formula & space group & method & DOS near E_F (about ±0.2 eV) [states/eV per atom] \\
\hline
Ni5PdGe3 (nickel palladium germanide) & Amm2 & LDA & 0.297 \\